PBEsol run on Ni₂Co₂GeSi₃ [#6], -1.5% (100) biaxial strain finished: electronic density of states near the Fermi level (within about 0.2 eV) = 0.340 states/eV per atom, strain energy = 4.605 meV/atom, mean in-plane stress σ_∥ (positive = tensile) = -4.016 GPa
PET-OMat-S (machine-learned potential) run on AlGa₂In₃N₆ [#156], under +3% shear between [112̄0] and [11̄00] finished: strain energy = 2.912 meV/atom, shear component of the stress tensor = 2.249 GPa